Simulation summary

compound	symmetry	system	functional	remark	calculated Eg [eV]	expt.
Al4Sb3P	P-43m	-	LDA+SOC	-	0.51	-
TlAsI4	Cmmm	-	PBE0@PBE	-	1.53	-
zinc-blende TiC	F4̄3m	-	optB88-vdW	-	0.47	-
2H-WSe₂	-	-	optB88-vdW	-	1.03	band gap 1.2 eV (n-type)
GeSi5C2	R3m	+1% biaxial strain in the (0001) plane	GFN1-xTB (tight binding)	doubtful: it relaxed to a cell whose proportions differ from the given one's by over 8%	0.00	-
brookite (TiO₂)	-	-	DFT-PBE	-	2.40	band gap 3.12 eV (brookite)
orthorhombic VWO₅	Amm2	-	PW91	-	0.00	-
tetragonal AuZn₂	I4/mmm	uniaxially strained by +2.25% along [110]	DFT-PBEsol	-	0.00	-
hexagonal ordered LaRu₃Si₀.₅Ge₁.₅	P6̄m2	ε_biax = -1.2% in the (0001) plane	DFT-PBEsol	-	0.00	-
tetragonal SiSe₂	I4̄2d	-	DFT-PBEsol	-	2.25	SiSe2 (phase not stated): band gap 2.4 eV
low cristobalite (SiO₂)	-	-	HSE06@PBE	-	7.43	SiO2 (phase not stated): band gap 9.0 eV (indirect)
cubic CaMgGe	F4̄3m	ε_biax = -1% in the (111) plane	GW (G0W0@PBE)	-	1.06	-
HfNBr	-	2D sheet	HSE06@PBE	-	3.13	-
monoclinic YGaAl₂N₄	P2/m	using the YScAl₂N₄ cell parameters	DFT-PBEsol	-	0.58	-
orthorhombic Ga₂AlAs₃	Imm2	ε_biax = -0.8% in the (001) plane	mBJ	-	1.91	-
tetragonal ordered Zr₀.₂₅Ti₀.₇₅O₂	P4̄m2	-	DFT-PBE	-	2.11	-
trigonal ordered Hg₀.₅Zn₀.₅Se	P3m1	uniaxial [0001] strain of +2%, laterally clamped	DFT-PBE	-	0.00	-
hexagonal AgCd	P6̄m2	-	DFT-r2SCAN	-	0.00	AgCd (Pm-3m): band gap 0 eV (metallic, no gap)
rhombohedral AgAuCd₂Bi₂	R3m	-	SCAN	-	0.00	-
zinc-blende MgO	-	-	GW (G0W0@PBE)	-	5.77	MgO (NaCl type, Fm-3m): band gap 8.0 eV
ordered Sn₀.₅Ge₀.₅Se₀.₅Te₀.₅	-	2D sheet, uniaxial ε = -1.6% along the shortest lattice translation	HSE06@PBE	-	0.82	-
rhombohedral Mn₃PtN	R3̄m	pressurized to 16 GPa	DFT-PBEsol	-	0.00	-
orthorhombic ZnSiO₃	Ibam	uniaxial [100] strain of +1.5%, laterally clamped	DFT-r2SCAN	-	4.00	-
orthorhombic W₂MoReS₈	Imm2	uniaxially strained by -2.4% along [100]	GFN1-xTB (tight binding)	doubtful: it relaxed to a cell whose proportions differ from the given one's by over 8%	0.00	-